First-principles data

When ordered MoSSe0.5Te0.5 (P3m1) (-3% biaxial strain in the (0001) plane) is calculated with GW (G0W0@PBE), the theoretical lowest direct band-gap energy E_dir is 1.492 eV. We ran MACE-MPA-0 (machine-learned potential) on ordered AlP0.5As0.25Sb0.25 (P-42m) and found that its lowest Γ-point phonon frequency excluding acoustic modes (imaginary reported as negative) is 88.62 cm-1. When AgScCs2Cl6 (P4/mmm) is calculated with DFT-PBEsol, the volume is 27.9 A^3/atom. When GaPtMn (F-43m) is calculated with DFT-PBE (remark: not the ground state; without LO-TO splitting), the highest phonon wavenumber at q = 0 (without LO–TO splitting) is 191 cm-1. We ran MACE-MPA-0 (machine-learned potential) on FePtNi6 (Fm-3m) (+1% biaxial strain in the (111) plane) and found that its volume is 11.9 A^3/atom. We ran PBEsol+D3(BJ) on a sheet of Bi3SbTe6 and found that its E_vac − E_CBM is 4.20 eV. When CoAgCu (P3m1) is calculated with optB88-vdW, the ΔEf is 0.30 eV/atom. When ordered In0.5Ga0.25Al0.25N (P3m1) (+1.6% biaxial strain in the (0001) plane) is calculated with DFT-PBEsol, the volume is 13.4 A^3/atom. When TaYO4 (Pmn2_1) is calculated with DFT-r2SCAN (remark: doubtful: the result may have an error that comes from the set-up or the analysis), the electron effective mass is 0.81 m_e. We ran DFT-PBEsol on NiAu (C2/m) (-1% biaxial strain in the (100) plane) and found that its volume is 13.5 A^3/atom. When Mn20Mo3C6 (Fm-3m) is calculated with DFT-PBE, the ΔEf is -0.06 eV/atom. When ordered Hf0.5Ti0.5N (P4/mmm) (-1.6% uniaxial strain along [110]) is calculated with PET-OMat-S (machine-learned potential), the volume is 10.7 A^3/atom. We ran DFT-PBE on a two-dimensional structure of ordered PbS0.5Se0.5 (remark: doubtful) and found that its E_vac − E_CBM is 3.17 eV. When CsCl-type TlBr (Pm-3m) (on the lattice of TlI) is calculated with MS2, the harmonic mean of the directional hole effective masses is 0.534 m_e. As measured, unstrained TlBr (cubic, Pm-3m) has a hole mass of 0.7 m_e (polaron). When NiAg3 (Pmm2) is calculated with DFT-PBE, the density of states within about 0.2 eV of the Fermi energy is 0.619 states/eV per atom. When PtCoSi2 (Pm) is calculated with DFT-PBEsol, the density of states within about 0.4 eV of the Fermi energy is 0.255 states/eV per atom.